First-principles data

MACE-MPA-0 (machine-learned potential) run on YAuOSe [P4/nmm] finished: lowest optical phonon at the zone centre (negative if imaginary) = -49.36 cm⁻¹
MACE-MPA-0 (machine-learned potential) run on BaMn2Sn2 [I4/mmm], +1.5% shear strain between [100] and [001] finished: lowest optical phonon at the zone centre (negative if imaginary) = 29.59 cm⁻¹
r2SCAN meta-GGA run on Pb2ZnMgAs4 [I-4, no. 82], under uniaxial strain of +2.4% in the [100] direction finished: lowest optical phonon at the zone centre (negative if imaginary) = 48.99 cm⁻¹
r²SCAN+D4 run on TlMgRbF4 [I4mm, no. 107], -2.4% equibiaxial strain in (001) finished: lowest optical phonon at the zone centre (negative if imaginary) = 58.07 cm⁻¹, mean electronic relative permittivity = 2.690, long-wavelength refractive index (mean over directions) = 1.640, birefringence (extraordinary less ordinary index) = -0.066
r2SCAN meta-GGA run on Ba2OPo [P4/nmm, no. 129] finished: lowest optical phonon at the zone centre (negative if imaginary) = 31.50 cm⁻¹, mean electronic relative permittivity = 5.311, long-wavelength refractive index (mean over directions) = 2.304, birefringence (extraordinary less ordinary index) = -0.102
DFT (PBEsol) run on Al2Ni [Immm, no. 71] finished: lowest optical phonon at the zone centre (negative if imaginary) = 204.3 cm⁻¹
DFT (PBEsol) run on LiPd2Sn [Fm-3m], on the lattice of ZrPd2Sn finished: lowest optical phonon at the zone centre (negative if imaginary) = 68.69 cm⁻¹
optB88-vdW run on H6O2ICl [R3m, no. 160], under biaxial strain of -3% in the (0001) plane, other dimensions fixed (remark: doubtful: it relaxed to a cell whose proportions differ from the given one's by over 8%) finished: lowest optical phonon at the zone centre (negative if imaginary) = 103.0 cm⁻¹
r2SCAN meta-GGA run on TiTaAl2 [Cmmm] finished: lowest optical phonon at the zone centre (negative if imaginary) = 130.9 cm⁻¹, electron-phonon coupling constant λ = 0.436, electrons' mean free path at 300 K = 7.419 nm
r2SCAN meta-GGA run on GdSH [P63/mmc] finished: lowest optical phonon at the zone centre (negative if imaginary) = 94.27 cm⁻¹
HSE06 hybrid DFT run on V2RbCsN4 [F-43m, no. 216], +2% [110] uniaxial strain, lateral dimensions fixed finished: lowest optical phonon at the zone centre (negative if imaginary) = 68.31 cm⁻¹
HSE06 hybrid DFT run on AuCuIn4 [P4/mmm], +1% biaxial strain in the (110) plane, other dimensions held finished: lowest optical phonon at the zone centre (negative if imaginary) = 63.20 cm⁻¹
optPBE-vdW run on Hg2Zn2TeS3 [Cm] finished: lowest optical phonon at the zone centre (negative if imaginary) = 16.73 cm⁻¹
DFT (PBEsol) run on InB3As4 [Cm, no. 8] finished: lowest optical phonon at the zone centre (negative if imaginary) = 40.50 cm⁻¹
DFT (PBEsol) run on Ga3Sc4N7 [R3m, no. 160] finished: lowest optical phonon at the zone centre (negative if imaginary) = 73.90 cm⁻¹
r2SCAN meta-GGA run on Pt2W3Mo3 [R32, no. 155], fixed Ta3Mo3Pt2 cell finished: lowest optical phonon at the zone centre (negative if imaginary) = 75.42 cm⁻¹